Calculated properties

We ran DFT-PBEsol on a 5-atom Ni cluster on Si(111), with one CH3 on each top Si atom (lowest form found, unreacted with the surface) (remark: the same calculation in r2SCAN+rVV10 missed its lab check; may include a change of the surface itself; an atom lies within the surface; a larger cell may hold a lower, longer shape; the flat form isn't level) and found that its energy per metal atom referenced to the bulk phase of the metal is 0.47 eV, its energy released per atom on forming the adsorbed cluster from free gas-phase atoms (positive if exothermic) is 4.99 eV and its fragmentation energy into adsorbed clusters of 3 and 2 atoms is 1.03 eV.